DFT results

When wolframite-type WFeO4 (gap: HSE06, wavelength: 589, thickness: 500) is calculated with r²SCAN+U, the calculated Kane energy at the minimum direct band gap is 0.00 eV.